Simulation summary

Formula  Case  Method  Remark  Peak cross-section of the O K-edge absorption (1st of 3 peaks) [Mb]  Peak cross-section of the O K-edge absorption (2nd of 3 peaks) [Mb]  Peak cross-section of the O K-edge absorption (3rd of 3 peaks) [Mb]
a-InGaZnO4 at a low density of 5.24 g/cm³  O atom (neighbours Ga at 1.87 Å (which has 4 O), Ga at 1.90 Å (4 O), In at 2.23 Å (6 O)), defect-free, melt-quenched sample 1, broadened by 1 eV, energy scale aligned to the experimental peak of ZnO  r²SCAN with half a core hole  not checked against measurements; a learned potential made the glass  1.24  0.66  0.38